Computed values

Crystal	Case	Theory	Remark	Result
bare NiSi(010), in the setting Pnma, whose b is the shortest axis	Si atom (bonded to O and 3 C) of intact adsorbed SiMe3(OH), coverage 0.89 per nm²	r2SCAN+rVV10	the thin slab distorts; the surface is metastable, as it has a lower form	d_Si-O 1.74 angstrom; d_Si-C 1.85 angstrom; vertical distance above the highest heavy atom of the adsorbate-free surface 3.2 angstrom
argutite (germania)	F_O–Si_Ge complex, defect charge +1, point group C2v	RPBE at r2SCAN's lattice	-	minimum Si-O bond distance at the defect site 1.711 angstrom; average distance between the defect F atom and 2 neighboring Ge atoms 2.036 angstrom